r2SCAN+rVV10 run on Hg2ZnO3 [Pc] finished: mass density = 9.81 g/cm^3, decomposition energy (negative if stable) = 25 meV per atom, cohesive energy per atom = 2.78 eV/atom
r2SCAN meta-GGA run on Rh2Sb [Fm-3m] finished: mass density = 10.08 g/cm^3, decomposition energy (negative if stable) = 4 meV per atom, cohesive energy per atom = 4.82 eV/atom, DOS(E_F) = 0.40 per eV per atom
r2SCAN+rVV10 run on N4 Sn2 Ta1 Y1 [Pbca, No. 61] finished: mass density = 7.38 g/cm^3, decomposition energy (negative if stable) = 73 meV per atom, cohesive energy per atom = 5.76 eV/atom
r2SCAN+rVV10 run on As2 Ge1 Pd1 [P212121, No. 19] finished: mass density = 7.28 g/cm^3, decomposition energy (negative if stable) = 7 meV per atom, cohesive energy per atom = 3.92 eV/atom, DOS(E_F) = 0.05 per eV per atom
r2SCAN meta-GGA run on B2 Co2 Ni1 [Cmmm, No. 65] finished: mass density = 7.83 g/cm^3, decomposition energy (negative if stable) = 125 meV per atom, cohesive energy per atom = 5.43 eV/atom, DOS(E_F) = 0.48 per eV per atom
r2SCAN+rVV10 run on S3 Sc2 [Pbcn, No. 60] finished: mass density = 3.04 g/cm^3, cohesive energy per atom = 5.67 eV/atom; vs observed: S3 Sc2 (Fddd): cohesive energy = 5.71 eV per atom (heats of formation); S3 Sc2 (orthorhombic, Fddd): density = 2.91 g/cm³ (298 K)
r2SCAN meta-GGA run on Cu2 F10 Na4 Ni1 [P-1, No. 2] finished: mass density = 3.85 g/cm^3, decomposition energy (negative if stable) = 17 meV per atom, cohesive energy per atom = 3.95 eV/atom
r2SCAN+rVV10 run on Ge1 S4 [P21, No. 4] finished: mass density = 2.72 g/cm^3, decomposition energy (negative if stable) = 31 meV per atom, cohesive energy per atom = 3.48 eV/atom
r2SCAN meta-GGA run on Mg3MnCoNi [F-43m] finished: mass density = 4.30 g/cm^3, decomposition energy (negative if stable) = 58 meV per atom, cohesive energy per atom = 3.02 eV/atom, DOS(E_F) = 0.55 per eV per atom
r2SCAN meta-GGA run on Sr2MoO5 [P4mm] finished: mass density = 4.49 g/cm^3, decomposition energy (negative if stable) = 157 meV per atom, cohesive energy per atom = 5.61 eV/atom
r2SCAN+rVV10 run on CmOI [P4/nmm, No. 129] finished: mass density = 8.77 g/cm^3, cohesive energy per atom = 5.69 eV/atom
r2SCAN meta-GGA run on CuPdO2 [Pmm2] finished: mass density = 7.20 g/cm^3, cohesive energy per atom = 4.10 eV/atom, DOS(E_F) = 0.213 per eV per atom